an m-HfO2 (001) slab in vacuum (P21/c, 6 cation layers) (2×1 cell with bare faces: 2 In substituted for Hf, 1 V_O, 53 Å² cell, dopant layer = 2nd cation layer from the surface) was studied in LDA on r2SCAN+rVV10 geometries (remark: the same calculation in r2SCAN+rVV10 missed its lab check), where its In segregation energy relative to the film center, negative when favorable equals -0.146 eV per In.